Calculated properties

At the LDA on r²SCAN+rVV10 geometries level, a substrate-free HfO2 film 6 cation layers thick, cut parallel to the (-111) plane of the monoclinic P21/c crystal (with 2 H2O taken up on each face, doped with 1 Ti for Hf per 44 Å² cell, dopants in the second cation layer) (remark: not checked against measurements; sensitive to the arrangement of H) shows an E_vac offset change vs. undoped film (dopant-side face − far face) of 0.20 eV.